Computed values

the reaction Ni(PF3)4* → Ni(PF3)3* + PF3* on Al/Ni-terminated NiAl(110) precovered with 2.4 CH3 per nm², 1.64 nm² cell by rev-vdW-DF2 (remark: this method missed its lab check on clean surfaces' barriers) → activation energy from the adsorbed reactant 1.24 eV, transition-state energy referenced to the vapor-phase reactant 0.74 eV, TS energy shift, covered minus clean surface, gas-referenced -0.10 eV